* α-cristobalite SiO2(101) with 4.9 single silanols per nm², reaction O-H* + MoO2Cl2 → O-MoO2Cl* + HCl at a full inhibitor layer of (dimethylamino)trimethylsilane (bound by SiMe3(NMe2) + H* → SiC3H9* + C2H7N; 2.5 per nm²), less one molecule per cell,, 1.63 nm² cell: r²SCAN+rVV10 Bader charge of the reacting O atom at the transition state -1.38 e, Bader charge of the reacting H atom at the transition state 0.49 e, Bader charge of the reacting Mo atom at the transition state 2.57 e, Bader charge of the reacting Cl atom at the transition state -0.48 e